Calculated properties

Within HISS, a single oxygen vacancy near the interface between (100)-oriented orthorhombic Hf0.5Zr0.5O2 and the amorphous Al2O3 beneath it (5.1 Å into the amorphous Al2O3 from interface 1, at a site bonded to 3 Al) (remark: one site in one model; a metastable level in HSE06; the same calculation in HSE06 missed its lab check) is found to have a defect charge transition energy (+1/0) above the valence band edge of orthorhombic Hf0.5Zr0.5O2 of 5.22 eV.